Relaxed structures from a DFT study of Ni(acac)2 adsorbed on Al/Ni-terminated NiAl(110) precovered with 1.8 CH3CH(CH2)CH3 per nm²

They can include metastable forms and reference structures, such as a clean host or a free molecule. Learned potentials proposed many of the starting structures, and made any amorphous part.

A slab (Al56C22H41Ni57O4, net moment 1.3 μB), relaxed in rev-vdW-DF2 with the first 56 atoms held:
180
Lattice="14.112 0 0 -4.704 11.6418 0 0 0 25" pbc="T T F"
Ni 0 0 6
Ni 7.056 0 6
Al 4.704 0.832 6
Al 11.76 0.832 6
Ni 2.352 1.663 6
Ni 9.408 1.663 6
Al 0 2.495 6
Al 7.056 2.495 6
Ni 4.704 3.326 6
Ni 11.76 3.326 6
Al 2.352 4.158 6
Al 9.408 4.158 6
Ni 0 4.989 6
Ni 7.056 4.989 6
Al -2.352 5.821 6
Al 4.704 5.821 6
Ni 2.352 6.652 6
Ni 9.408 6.652 6
Al 0 7.484 6
Al 7.056 7.484 6
Ni -2.352 8.316 6
Ni 4.704 8.316 6
Al 2.352 9.147 6
Al 9.408 9.147 6
Ni 0 9.979 6
Ni 7.056 9.979 6
Al -2.352 10.81 6
Al 4.704 10.81 6
Ni 3.528 0 8.037
Ni 10.584 0 8.037
Al 1.176 0.832 8.037
Al 8.232 0.832 8.037
Ni 5.88 1.663 8.037
Ni 12.936 1.663 8.037
Al 3.528 2.495 8.037
Al 10.584 2.495 8.037
Ni 1.176 3.326 8.037
Ni 8.232 3.326 8.037
Al -1.176 4.158 8.037
Al 5.88 4.158 8.037
Ni 3.528 4.989 8.037
Ni 10.584 4.989 8.037
Al 1.176 5.821 8.037
Al 8.232 5.821 8.037
Ni -1.176 6.652 8.037
Ni 5.88 6.652 8.037
Al 3.528 7.484 8.037
Al 10.584 7.484 8.037
Ni 1.176 8.316 8.037
Ni 8.232 8.316 8.037
Al -1.176 9.147 8.037
Al 5.88 9.147 8.037
Ni -3.528 9.979 8.037
Ni 3.528 9.979 8.037
Al 1.176 10.81 8.037
Al 8.232 10.81 8.037
Ni 7.062 0.013 10.043
Ni 2.339 1.663 10.005
Ni 9.424 1.663 10.041
Al 2.348 4.158 10.046
Al 9.411 4.157 10.024
Ni 9.395 6.637 9.983
Al 7.047 7.473 10.029
Ni 4.71 8.321 10.022
Al 2.367 9.171 10.03
Al 11.764 0.813 10.056
Al 4.731 0.867 10.061
Al -0.022 2.464 10.052
Al 7.046 2.489 10.082
Ni 11.727 3.28 10.054
Ni 4.725 3.36 10.095
Ni 0.013 4.989 10.082
Ni 7.036 4.961 10.08
Al -2.339 5.809 10.051
Al 4.701 5.84 10.058
Ni 2.329 6.663 10.084
Al 0.003 7.475 10.107
Ni -2.312 8.32 10.125
Al 9.435 9.137 10.082
Ni -0.011 9.991 10.084
Ni 7.085 9.98 10.091
Al -2.347 10.807 10.083
Al 4.718 10.813 10.065
Ni 9.397 11.596 10.091
Ni 3.574 0.119 11.944
Ni 1.149 3.327 11.943
Ni 8.327 3.325 11.922
Ni 10.575 4.938 11.944
Ni 8.199 8.265 11.931
Ni 1.263 8.421 11.949
Ni 10.631 0.026 12
Ni 12.891 1.572 12.016
Ni 3.512 5.018 11.953
Ni -1.221 6.577 12.031
Ni 5.901 6.658 11.976
Ni -3.52 9.969 12.044
Ni 3.53 9.978 11.98
Al 8.279 0.808 12.137
Al 1.155 0.868 12.134
Ni 5.871 1.694 12.083
Al 3.451 2.538 12.12
Al -1.202 4.067 12.097
Al 8.248 5.812 12.141
Al 10.537 7.399 12.073
Al 3.569 7.492 12.174
Al 5.854 9.138 12.16
Al -1.146 9.174 12.237
Al 1.208 10.857 12.161
Al 5.864 4.207 12.294
Al 1.187 5.797 12.273
Al 8.245 10.737 12.448
Al 10.572 2.503 12.511
H -0.879 6.788 13.877
H -3.231 9.865 13.897
H 6.06 1.983 13.984
C 6.123 3.111 14.049
C 0.221 6.523 13.97
C -2.134 9.58 14.022
Ni 11.751 0.721 14.184
H 0.684 7.491 14.246
O 8.019 10.563 14.347
H -1.227 11.526 14.291
O 10.808 2.532 14.382
H 7.163 3.272 14.383
H 8.857 8.032 14.448
H -2.21 8.616 14.564
H 4.117 3.577 14.724
H 9.969 5.055 14.691
H 2.396 4.989 14.808
H 5.424 5.703 14.838
H -0.063 4.568 14.871
H 0.499 9.809 14.881
C -1.517 10.663 14.934
C 7.577 9.589 15.132
H 3.346 9.796 15.138
O 10.158 0.065 15.236
C 5.139 3.554 15.154
C 0.321 5.563 15.177
H 8.811 3.953 15.445
C 8.569 8.508 15.407
C 10.837 3.271 15.471
C 9.826 4.369 15.547
H -3.434 11.581 15.483
C 1.775 5.402 15.619
C -0.253 10.145 15.616
C 5.277 10.52 15.616
O 12.991 1.214 15.685
C 5.469 4.962 15.654
C 6.3 9.517 15.65
H 9.484 8.945 15.835
H 2.202 6.381 15.901
H 4.852 1.547 15.956
H -1.593 6.183 16.039
C 3.886 10.134 16.044
C -2.526 11.181 15.963
H 6.488 4.989 16.079
H 8.166 7.742 16.082
H 6.058 8.599 16.189
H 0.211 10.922 16.244
C 5.133 2.55 16.311
C -0.537 6.079 16.338
H -0.492 9.286 16.264
H 4.765 5.276 16.441
H 3.353 11.008 16.442
C 12.819 2.14 16.52
C 11.752 3.088 16.489
H 1.859 4.733 16.491
H 9.902 4.927 16.489
H 2.618 0.342 16.578
H -2.834 10.369 16.645
H -0.176 7.067 16.666
H 6.133 2.479 16.77
H 3.878 9.311 16.77
H 4.418 2.849 17.097
H 0.664 2.671 17.185
H -0.491 5.4 17.203
H 11.681 3.778 17.328
C -0.26 2.253 17.617
H -0.016 1.253 17.999
H -0.585 2.902 18.44

A slab (Al56C22H41Ni57O4, net moment 1.3 μB), relaxed in rev-vdW-DF2 with the first 56 atoms held:
180
Lattice="14.112 0 0 -4.704 11.6418 0 0 0 25" pbc="T T F"
Ni 0 0 6
Ni 7.056 0 6
Al 4.704 0.832 6
Al 11.76 0.832 6
Ni 2.352 1.663 6
Ni 9.408 1.663 6
Al 0 2.495 6
Al 7.056 2.495 6
Ni 4.704 3.326 6
Ni 11.76 3.326 6
Al 2.352 4.158 6
Al 9.408 4.158 6
Ni 0 4.989 6
Ni 7.056 4.989 6
Al -2.352 5.821 6
Al 4.704 5.821 6
Ni 2.352 6.652 6
Ni 9.408 6.652 6
Al 0 7.484 6
Al 7.056 7.484 6
Ni -2.352 8.316 6
Ni 4.704 8.316 6
Al 2.352 9.147 6
Al 9.408 9.147 6
Ni 0 9.979 6
Ni 7.056 9.979 6
Al -2.352 10.81 6
Al 4.704 10.81 6
Ni 3.528 0 8.037
Ni 10.584 0 8.037
Al 1.176 0.832 8.037
Al 8.232 0.832 8.037
Ni 5.88 1.663 8.037
Ni 12.936 1.663 8.037
Al 3.528 2.495 8.037
Al 10.584 2.495 8.037
Ni 1.176 3.326 8.037
Ni 8.232 3.326 8.037
Al -1.176 4.158 8.037
Al 5.88 4.158 8.037
Ni 3.528 4.989 8.037
Ni 10.584 4.989 8.037
Al 1.176 5.821 8.037
Al 8.232 5.821 8.037
Ni -1.176 6.652 8.037
Ni 5.88 6.652 8.037
Al 3.528 7.484 8.037
Al 10.584 7.484 8.037
Ni 1.176 8.316 8.037
Ni 8.232 8.316 8.037
Al -1.176 9.147 8.037
Al 5.88 9.147 8.037
Ni -3.528 9.979 8.037
Ni 3.528 9.979 8.037
Al 1.176 10.81 8.037
Al 8.232 10.81 8.037
Al 4.704 0.828 10.011
Ni 2.342 1.676 10.016
Al -2.334 5.819 10.046
Ni 9.42 6.642 9.973
Al 7.056 7.485 10.02
Ni 4.712 8.331 10.013
Al 9.414 9.137 10.029
Ni 2.358 11.633 10.013
Ni 9.382 11.632 10.043
Al 11.752 0.831 10.062
Ni 9.417 1.687 10.098
Al -0.018 2.477 10.058
Al 7.063 2.49 10.079
Ni 4.739 3.338 10.087
Ni 11.723 3.3 10.07
Al 2.362 4.147 10.056
Al 9.383 4.144 10.089
Ni 0.017 4.989 10.076
Ni 7.027 4.961 10.094
Al 4.709 5.835 10.054
Ni 2.342 6.641 10.078
Al 0.01 7.472 10.1
Ni -2.304 8.337 10.127
Al 2.354 9.145 10.057
Ni -0.021 9.954 10.123
Ni 7.075 9.998 10.08
Al -2.352 10.819 10.078
Al 4.713 10.822 10.066
Ni 3.574 0.093 11.941
Ni 5.828 1.594 11.933
Ni 10.603 4.982 11.945
Ni 5.922 6.679 11.949
Ni 8.221 8.314 11.92
Ni -3.606 9.966 11.933
Ni 10.617 0.04 12.007
Ni 12.906 1.587 12.011
Ni 1.17 3.305 11.96
Ni 3.551 5.001 11.964
Ni -1.218 6.6 12.014
Ni 1.245 8.346 12.004
Ni 3.544 9.955 11.981
Al 8.239 0.774 12.143
Ni 8.206 3.299 12.066
Al -1.174 4.087 12.114
Al 8.273 5.867 12.072
Al 10.553 7.448 12.099
Al 3.597 7.484 12.144
Al 1.222 10.809 12.15
Al 1.169 0.833 12.152
Al 3.497 2.522 12.164
Al 1.218 5.764 12.222
Al 5.87 9.148 12.16
Al 5.853 4.196 12.32
Al -1.193 9.215 12.351
Al 10.573 2.519 12.478
Al 8.237 10.765 12.469
H 7.97 3.381 13.932
C 0.418 6.724 13.885
H -0.708 6.801 13.89
C 6.888 3.708 14.059
H 0.75 7.777 14.053
Ni 11.752 0.776 14.179
H -2.849 9.583 14.243
C -1.745 9.485 14.319
H -1.135 11.559 14.334
H 5.987 1.773 14.412
O 10.809 2.601 14.374
H 10.195 5.201 14.436
O 8.033 10.608 14.353
H 8.931 8.098 14.515
H 6.989 4.686 14.57
H 2.885 5.552 14.648
H 4.21 3.481 14.834
H 0.898 10.149 14.839
H -1.573 8.564 14.906
C 6.241 2.677 15.008
H 0.509 4.855 14.978
C -1.206 10.718 15.062
C 0.785 5.913 15.159
C 7.639 9.652 15.179
H 3.396 9.858 15.21
O 10.19 0.095 15.255
C 11.108 3.488 15.31
C 10.198 4.666 15.408
O 13.127 1.283 15.541
C 2.28 5.981 15.464
C 8.663 8.603 15.463
C 4.947 3.22 15.611
H 9.164 4.337 15.59
H 2.599 7.029 15.601
C 0.195 10.485 15.622
H 8.139 1.816 15.691
C 6.378 9.577 15.732
C 5.336 10.558 15.672
H -3.156 11.429 15.748
H 9.582 9.076 15.842
C 7.217 2.252 16.11
C 3.956 10.154 16.118
H 0.606 11.403 16.069
C -0.937 2.35 16.203
C 12.194 3.388 16.156
H 5.146 4.137 16.194
H 10.509 5.357 16.202
H -1.102 6.403 16.157
H 8.299 7.858 16.182
C -2.169 11.169 16.164
H 4.483 2.482 16.285
H 6.163 8.677 16.31
H 2.518 5.429 16.389
C -0.019 6.427 16.358
H 0.177 9.706 16.403
H 1.121 2.846 16.466
H 0.258 7.469 16.586
H 3.431 11.007 16.566
H 2.923 0.412 16.697
H 7.497 3.119 16.733
H 6.758 1.504 16.779
H 3.966 9.301 16.809
H 12.319 4.204 16.864
H -2.311 10.364 16.908
C 0.267 2.542 17.095
H 0.18 5.823 17.259
H 0.535 1.587 17.567
H 0.107 3.312 17.86

A slab (Al56C22H41Ni57O4), relaxed in rev-vdW-DF2 with the first 56 atoms held:
180
Lattice="14.112 0 0 -4.704 11.6418 0 0 0 25" pbc="T T F"
Ni 0 0 6
Ni 7.056 0 6
Al 4.704 0.832 6
Al 11.76 0.832 6
Ni 2.352 1.663 6
Ni 9.408 1.663 6
Al 0 2.495 6
Al 7.056 2.495 6
Ni 4.704 3.326 6
Ni 11.76 3.326 6
Al 2.352 4.158 6
Al 9.408 4.158 6
Ni 0 4.989 6
Ni 7.056 4.989 6
Al -2.352 5.821 6
Al 4.704 5.821 6
Ni 2.352 6.652 6
Ni 9.408 6.652 6
Al 0 7.484 6
Al 7.056 7.484 6
Ni -2.352 8.316 6
Ni 4.704 8.316 6
Al 2.352 9.147 6
Al 9.408 9.147 6
Ni 0 9.979 6
Ni 7.056 9.979 6
Al -2.352 10.81 6
Al 4.704 10.81 6
Ni 3.528 0 8.037
Ni 10.584 0 8.037
Al 1.176 0.832 8.037
Al 8.232 0.832 8.037
Ni 5.88 1.663 8.037
Ni 12.936 1.663 8.037
Al 3.528 2.495 8.037
Al 10.584 2.495 8.037
Ni 1.176 3.326 8.037
Ni 8.232 3.326 8.037
Al -1.176 4.158 8.037
Al 5.88 4.158 8.037
Ni 3.528 4.989 8.037
Ni 10.584 4.989 8.037
Al 1.176 5.821 8.037
Al 8.232 5.821 8.037
Ni -1.176 6.652 8.037
Ni 5.88 6.652 8.037
Al 3.528 7.484 8.037
Al 10.584 7.484 8.037
Ni 1.176 8.316 8.037
Ni 8.232 8.316 8.037
Al -1.176 9.147 8.037
Al 5.88 9.147 8.037
Ni -3.528 9.979 8.037
Ni 3.528 9.979 8.037
Al 1.176 10.81 8.037
Al 8.232 10.81 8.037
Ni 2.355 1.637 10.041
Ni 9.42 1.661 10.029
Al 7.083 2.512 10.034
Ni 4.711 3.329 10.022
Ni 11.758 3.316 10.036
Al 2.343 4.135 10.046
Ni -0.022 4.983 10.033
Ni 7.067 5.003 10.041
Ni 2.374 6.648 10.042
Ni 9.396 6.635 10.007
Al 9.4 9.138 10.041
Ni 7.062 9.984 10.03
Ni 9.408 11.634 10.028
Al 4.705 0.812 10.097
Al 11.765 0.831 10.071
Al -0.002 2.483 10.067
Al 9.414 4.152 10.068
Al 4.721 5.814 10.059
Al 11.758 5.814 10.093
Al 0 7.475 10.128
Al 7.06 7.49 10.054
Ni -2.346 8.304 10.082
Ni 4.701 8.316 10.066
Al 2.369 9.149 10.052
Al -2.331 10.8 10.098
Al 4.712 10.817 10.064
Ni 2.343 11.639 10.096
Ni 0.021 9.944 10.219
Ni 5.957 1.791 11.935
Ni 12.929 1.649 12.008
Ni 1.167 3.288 11.991
Ni 8.242 3.344 12.002
Ni 3.538 4.967 11.955
Ni 10.556 4.952 12.01
Ni 5.913 6.666 11.988
Ni 1.341 8.294 12.004
Ni 8.228 8.315 11.982
Ni -3.594 9.952 11.959
Ni 3.582 10.015 11.999
Ni 5.892 11.639 12
Al 3.526 2.515 12.126
Al 1.191 5.748 12.078
Ni -1.221 6.57 12.093
Al 10.506 7.441 12.108
Ni -1.201 11.628 12.079
Al 1.157 0.815 12.174
Al 8.271 0.863 12.168
Al 10.583 2.481 12.204
Al -1.187 4.114 12.169
Al 5.885 4.201 12.18
Al 8.234 5.821 12.204
Al 3.594 7.424 12.188
Al -1.249 9.071 12.237
Al 5.925 9.152 12.165
Al 8.222 10.809 12.193
Al 1.199 10.883 12.238
C 2.682 8.435 13.851
H -0.848 11.495 13.926
H -1.031 6.904 13.979
H 1.589 8.585 14.014
H 3.109 9.449 14.021
C 0.255 11.229 14.041
C -1.199 8.023 14.054
H -3.085 10.147 14.377
H 5.678 1.573 14.51
H -0.249 8.35 14.511
H 0.196 10.249 14.545
H 3.971 6.793 14.588
H 10.882 7.669 14.701
H 1.594 6.031 14.761
H 8.689 8.465 14.847
H 5.461 11.345 14.836
H 2.901 11.628 14.782
C 5.527 0.611 15.04
C 3.205 7.489 14.988
H -0.438 4.848 15.096
C -2.339 8.211 15.08
H 5.025 3.412 15.17
C -2.713 9.673 15.305
C 6.877 0.172 15.59
H 0.17 3.239 15.591
Ni 9.395 4.076 15.645
C 2.071 6.638 15.551
O 9.536 2.235 15.712
C 12.136 3.492 15.733
O 7.571 3.755 15.74
O 11.217 4.386 15.657
O 9.262 5.924 15.676
H 4.71 8.908 15.683
H -1.843 10.249 15.65
C 10.454 0.068 15.84
H 12.769 1.444 15.816
C 10.626 1.559 15.781
C 11.911 2.113 15.774
C -0.568 4.021 15.809
C 6.66 4.657 15.802
C 6.89 6.035 15.783
C 8.168 6.595 15.755
H 6.036 6.705 15.832
C 8.314 8.088 15.815
H 3.582 1.232 15.851
C 5.248 4.161 15.943
H 4.527 4.981 15.859
H 1.294 7.271 16.01
H 7.352 8.573 16.024
C 3.875 8.315 16.088
H -3.498 9.773 16.069
H 6.683 11.209 16.131
C 4.545 0.82 16.198
H 7.308 0.946 16.24
H 2.063 10.879 16.166
H 2.44 5.939 16.318
H -1.757 6.493 16.296
C -1.956 7.564 16.416
H 3.155 9.012 16.543
H 4.945 11.446 16.539
H 9.043 8.361 16.591
H -0.365 11.499 16.695
H -0.382 4.424 16.818
H -1.06 8.056 16.834
H 5.128 3.675 16.922
H 4.267 7.666 16.888
H 4.96 1.497 16.958
H -2.77 7.665 17.151

A slab (Al56C22H41Ni57O4), relaxed in rev-vdW-DF2 with the first 56 atoms held:
180
Lattice="14.112 0 0 -4.704 11.6418 0 0 0 32.5" pbc="T T F"
Ni 0 0 6
Ni 7.056 0 6
Al 4.704 0.832 6
Al 11.76 0.832 6
Ni 2.352 1.663 6
Ni 9.408 1.663 6
Al 0 2.495 6
Al 7.056 2.495 6
Ni 4.704 3.326 6
Ni 11.76 3.326 6
Al 2.352 4.158 6
Al 9.408 4.158 6
Ni 0 4.989 6
Ni 7.056 4.989 6
Al -2.352 5.821 6
Al 4.704 5.821 6
Ni 2.352 6.652 6
Ni 9.408 6.652 6
Al 0 7.484 6
Al 7.056 7.484 6
Ni -2.352 8.316 6
Ni 4.704 8.316 6
Al 2.352 9.147 6
Al 9.408 9.147 6
Ni 0 9.979 6
Ni 7.056 9.979 6
Al -2.352 10.81 6
Al 4.704 10.81 6
Ni 3.528 0 8.037
Ni 10.584 0 8.037
Al 1.176 0.832 8.037
Al 8.232 0.832 8.037
Ni 5.88 1.663 8.037
Ni 12.936 1.663 8.037
Al 3.528 2.495 8.037
Al 10.584 2.495 8.037
Ni 1.176 3.326 8.037
Ni 8.232 3.326 8.037
Al -1.176 4.158 8.037
Al 5.88 4.158 8.037
Ni 3.528 4.989 8.037
Ni 10.584 4.989 8.037
Al 1.176 5.821 8.037
Al 8.232 5.821 8.037
Ni -1.176 6.652 8.037
Ni 5.88 6.652 8.037
Al 3.528 7.484 8.037
Al 10.584 7.484 8.037
Ni 1.176 8.316 8.037
Ni 8.232 8.316 8.037
Al -1.176 9.147 8.037
Al 5.88 9.147 8.037
Ni -3.528 9.979 8.037
Ni 3.528 9.979 8.037
Al 1.176 10.81 8.037
Al 8.232 10.81 8.037
Ni 2.351 1.64 10.042
Ni 9.423 1.659 10.028
Al 7.083 2.508 10.03
Ni 4.714 3.33 10.028
Ni 11.759 3.319 10.039
Al 2.343 4.138 10.047
Ni 7.069 5.001 10.042
Ni 9.396 6.632 10.008
Ni 2.374 6.651 10.044
Al 7.063 7.49 10.048
Al 9.397 9.139 10.04
Al 2.371 9.152 10.046
Ni 7.059 9.986 10.032
Ni 9.405 11.636 10.03
Al 4.702 0.814 10.105
Al 11.763 0.831 10.069
Al -0.002 2.487 10.066
Al 9.414 4.149 10.063
Ni -0.025 4.989 10.051
Al -2.349 5.816 10.091
Al 4.722 5.812 10.056
Al 0.002 7.477 10.121
Ni -2.345 8.308 10.077
Ni 4.706 8.314 10.06
Al -2.334 10.804 10.091
Al 4.704 10.811 10.083
Ni 2.34 11.631 10.113
Ni 0.016 9.944 10.218
Ni 5.965 1.803 11.941
Ni 10.608 0 12.002
Ni 12.931 1.646 11.999
Ni 1.166 3.287 11.992
Ni 8.243 3.339 11.991
Ni 3.541 4.972 11.959
Ni 10.558 4.957 11.997
Ni 5.918 6.674 11.974
Ni 1.335 8.302 11.994
Ni 8.223 8.314 11.979
Ni -3.587 9.956 11.95
Ni 3.55 9.987 12.038
Al 3.523 2.516 12.12
Al 1.205 5.748 12.094
Ni -1.195 6.569 12.09
Al 10.507 7.446 12.093
Ni -1.225 11.618 12.083
Al 1.151 0.811 12.187
Al 8.282 0.853 12.16
Al 10.584 2.485 12.21
Al -1.19 4.108 12.196
Al 5.89 4.214 12.197
Al 8.236 5.819 12.211
Al 3.6 7.43 12.172
Al -1.259 9.074 12.244
Al 5.922 9.159 12.166
Al 8.228 10.805 12.207
Al 1.173 10.885 12.245
C 2.699 8.538 13.794
H -0.908 6.847 13.911
C -1.203 7.942 14.012
H 1.596 8.592 13.964
H 3.036 9.583 13.998
H -0.85 11.499 13.956
C 0.264 11.291 14.059
H 5.816 1.641 14.234
H 10.788 7.689 14.436
H 3.929 6.802 14.468
H -0.31 8.334 14.531
H 0.258 10.356 14.649
H -2.838 10.102 14.744
H 7.596 0.032 14.925
C 5.544 0.799 14.913
C 3.312 7.614 14.91
H 1.547 6.33 15.042
C -2.398 7.979 14.986
H 5.036 8.917 15.226
H 3.609 1.702 15.378
C -2.638 9.376 15.55
C 6.819 0.368 15.633
H -2.107 5.93 15.688
C 2.201 6.927 15.701
C 4.24 8.428 15.811
C 4.505 1.332 15.902
C -2.211 6.946 16.101
H -1.756 9.725 16.114
H 7.242 1.196 16.221
H 1.573 7.672 16.219
H -3.501 9.381 16.233
H 3.676 9.214 16.339
H 1.905 11.172 16.322
H 4.913 2.163 16.5
H 2.623 6.244 16.455
H 4.183 0.537 16.595
H 4.722 7.781 16.56
H -1.303 7.172 16.685
H 11.043 6.947 16.792
H -0.558 4.063 17.979
H 4.801 11.603 18.116
H -1.49 5.314 18.811
H 8.267 0.913 18.946
C -0.599 4.674 18.892
C 8.92 0.033 19.044
H 0.294 5.308 18.951
H 3.594 10.779 19.157
O 12.409 2.942 20.027
O 10.677 1.192 20.083
C -0.735 3.778 20.096
C 9.847 0.225 20.216
H 0.936 4.64 21.134
C 0.143 3.896 21.18
Ni 11.96 1.694 21.302
H 4.312 10.243 21.349
C 5.057 11.036 21.339
C 0.033 3.099 22.326
O -0.852 2.188 22.505
C 5.893 11.188 22.452
O 11.514 0.436 22.567
H 1.732 4.053 23.278
C 0.991 3.27 23.474
H 4.918 9.582 23.534
C 5.767 10.266 23.636
H 1.507 2.318 23.664
H 6.692 9.68 23.741
H 0.43 3.52 24.387
H 5.655 10.859 24.554

A slab (Al56C22H41Ni57O4), relaxed in rev-vdW-DF2 with the first 56 atoms held:
180
Lattice="14.112 0 0 -4.704 11.6418 0 0 0 32.5" pbc="T T F"
Ni 0 0 6
Ni 7.056 0 6
Al 4.704 0.832 6
Al 11.76 0.832 6
Ni 2.352 1.663 6
Ni 9.408 1.663 6
Al 0 2.495 6
Al 7.056 2.495 6
Ni 4.704 3.326 6
Ni 11.76 3.326 6
Al 2.352 4.158 6
Al 9.408 4.158 6
Ni 0 4.989 6
Ni 7.056 4.989 6
Al -2.352 5.821 6
Al 4.704 5.821 6
Ni 2.352 6.652 6
Ni 9.408 6.652 6
Al 0 7.484 6
Al 7.056 7.484 6
Ni -2.352 8.316 6
Ni 4.704 8.316 6
Al 2.352 9.147 6
Al 9.408 9.147 6
Ni 0 9.979 6
Ni 7.056 9.979 6
Al -2.352 10.81 6
Al 4.704 10.81 6
Ni 3.528 0 8.037
Ni 10.584 0 8.037
Al 1.176 0.832 8.037
Al 8.232 0.832 8.037
Ni 5.88 1.663 8.037
Ni 12.936 1.663 8.037
Al 3.528 2.495 8.037
Al 10.584 2.495 8.037
Ni 1.176 3.326 8.037
Ni 8.232 3.326 8.037
Al -1.176 4.158 8.037
Al 5.88 4.158 8.037
Ni 3.528 4.989 8.037
Ni 10.584 4.989 8.037
Al 1.176 5.821 8.037
Al 8.232 5.821 8.037
Ni -1.176 6.652 8.037
Ni 5.88 6.652 8.037
Al 3.528 7.484 8.037
Al 10.584 7.484 8.037
Ni 1.176 8.316 8.037
Ni 8.232 8.316 8.037
Al -1.176 9.147 8.037
Al 5.88 9.147 8.037
Ni -3.528 9.979 8.037
Ni 3.528 9.979 8.037
Al 1.176 10.81 8.037
Al 8.232 10.81 8.037
Ni 2.35 1.641 10.041
Ni 9.423 1.659 10.027
Al 7.083 2.508 10.03
Ni 4.714 3.33 10.028
Ni 11.759 3.32 10.038
Al 2.343 4.138 10.048
Ni 7.069 5.001 10.041
Ni 9.395 6.631 10.006
Ni 2.373 6.651 10.046
Al 7.064 7.49 10.046
Al 9.396 9.139 10.04
Al 2.372 9.152 10.044
Ni 7.06 9.987 10.031
Ni 9.406 11.637 10.028
Al 4.702 0.815 10.104
Al 11.764 0.832 10.069
Al -0.003 2.488 10.066
Al 9.414 4.149 10.063
Ni -0.025 4.989 10.051
Al -2.35 5.816 10.091
Al 4.721 5.811 10.056
Al 0 7.477 10.121
Ni -2.345 8.309 10.077
Ni 4.707 8.314 10.059
Al -2.334 10.805 10.091
Al 4.704 10.81 10.083
Ni 2.34 11.631 10.113
Ni 0.017 9.946 10.217
Ni 5.963 1.805 11.942
Ni -3.587 9.958 11.948
Ni 10.61 0.002 12
Ni 12.932 1.648 11.999
Ni 1.163 3.288 11.991
Ni 8.242 3.338 11.992
Ni 3.539 4.973 11.959
Ni 10.557 4.957 11.996
Ni 5.92 6.675 11.971
Ni 1.333 8.303 11.99
Ni 8.222 8.313 11.978
Ni 3.552 9.983 12.038
Al 3.521 2.517 12.12
Al 1.202 5.749 12.096
Ni -1.201 6.572 12.091
Al 10.506 7.445 12.091
Ni -1.225 11.619 12.079
Al 1.152 0.809 12.189
Al 8.283 0.853 12.157
Al 10.584 2.485 12.209
Al -1.191 4.11 12.199
Al 5.889 4.216 12.196
Al 8.236 5.818 12.211
Al 3.602 7.432 12.168
Al -1.258 9.079 12.244
Al 5.923 9.16 12.161
Al 8.229 10.805 12.207
Al 1.176 10.884 12.242
C 2.707 8.548 13.784
H -0.935 6.855 13.914
H 1.602 8.594 13.948
C -1.205 7.958 14.015
H 3.036 9.592 14.002
H -0.824 11.499 13.962
C 0.289 11.296 14.063
H 5.816 1.657 14.217
H 3.876 6.765 14.447
H 10.771 7.816 14.422
H -0.303 8.329 14.534
H 0.291 10.365 14.661
H -2.721 10.18 14.811
H 7.635 0.086 14.881
C 5.568 0.813 14.903
C 3.317 7.616 14.895
C -2.402 8.027 14.985
H 1.504 6.416 15.112
H 5.113 8.837 15.126
H 3.625 1.68 15.4
C 6.862 0.405 15.602
H -2.262 5.942 15.617
C -2.563 9.418 15.592
C 2.203 6.997 15.737
C 4.316 8.397 15.747
C 4.54 1.335 15.909
C -2.29 6.948 16.066
H 7.278 1.24 16.186
H -1.662 9.698 16.165
H 1.625 7.781 16.256
H 3.811 9.219 16.281
H -3.425 9.45 16.276
H 1.976 11.204 16.292
H 4.943 2.179 16.491
H 2.616 6.314 16.495
H 4.792 7.74 16.49
H 4.251 0.539 16.616
H -1.369 7.083 16.658
H 10.965 6.991 16.755
H 10.703 5.228 18.694
H 9.314 4.278 19.238
H 0.523 0.784 19.263
C 9.955 5.135 19.494
H 9.342 6.043 19.532
H 8.531 11.406 19.615
C 0.052 0.167 20.042
H -3.98 10.984 20.304
O 11.443 3.862 20.785
C 10.649 4.867 20.804
O 13.006 1.97 20.999
C -0.272 1.026 21.236
H 9.711 6.506 21.826
C 10.409 5.676 21.921
Ni 12.419 3.225 22.209
C 0.32 0.775 22.48
H -3.692 11.582 22.572
C 11.024 5.452 23.158
O 11.849 4.501 23.406
C 0.057 1.56 23.609
O -0.729 2.573 23.632
H 10.035 7.151 24.078
C 10.744 6.354 24.33
H -2.428 6.798 24.684
H 1.349 0.36 24.872
C 0.714 1.251 24.928
H 1.322 2.111 25.244
H 10.339 5.76 25.162
H -0.058 1.103 25.696
